{"formula": "gas-phase dissociative ionization e⁻ + MoF5(SMe) → MoF5 + SMe⁺ (rearranged) + 2 e⁻", "xc": "r²SCAN-D4//ωB97X-D3(BJ)", "remark": "not checked against measurements", "thermochemical onset at 0 K [eV]": 9.72}
{"formula": "gas-phase dissociative ionization e⁻ + CoCp(CO)(NCMe) → Co(CO)(NCMe) + Cp⁺ + 2 e⁻", "case": "NCMe: acetonitrile", "xc": "ωB97M-V//ωB97X-D3(BJ)", "remark": "not checked against measurements; a ground state's spin is unsure", "thermochemical onset at 0 K [eV]": 11.02}
{"formula": "gas-phase dissociative ionization e⁻ + CoCp(CO)(thf) → CoCp(thf)⁺ + CO + 2 e⁻", "case": "thf: tetrahydrofuran", "xc": "B2GP-PLYP-D3(BJ)//ωB97X-D3(BJ)", "remark": "not checked against measurements; a ground state's spin is unsure; spin-contaminated", "thermochemical onset at 0 K [eV]": 6.57}
{"formula": "gas-phase dissociative electron attachment e⁻ + CoCp(C4H6) → Co(C4H6)⁻ + Cp", "case": "ligand: butadiene", "xc": "B2GP-PLYP-D3(BJ)//ωB97X-D3(BJ)", "remark": "not checked against measurements; the double hybrid and the other functionals disagree; a ground state's spin is unsure", "thermochemical onset at 0 K [eV]": 5.01}
{"formula": "the gas-phase dissociative ionization e⁻ + Cr(C2H4)(CO)5 → Cr(CO)5 + C2H4⁺ + 2 e⁻", "xc": "B2GP-PLYP-D3(BJ)//ωB97X-D3(BJ)", "remark": "not checked against measurements", "thermochemical onset at 0 K [eV]": 11.65}
{"formula": "the gas-phase dissociative electron attachment e⁻ + S(OEt)2 → S(OEt)⁻ + OEt", "xc": "PBE0-D3(BJ)//ωB97X-D3(BJ)", "remark": "not checked against measurements; a structure keeps a stray imaginary mode", "thermochemical onset at 0 K [eV]": 0.98}
{"formula": "gas-phase dissociative electron attachment e⁻ + SiF2(NHtBu) → SiF2 + NHtBu⁻", "xc": "CCSD(T)//ωB97X-D3(BJ)", "remark": "not checked against measurements", "thermochemical onset at 0 K [eV]": 1.51}
{"formula": "the gas-phase ion-pair formation e⁻ + WF5(SMe) → WF5⁻ + SMe⁺ (rearranged) + e⁻", "xc": "r²SCAN-D4//ωB97X-D3(BJ)", "remark": "not checked against measurements", "thermochemical onset at 0 K [eV]": 8.51}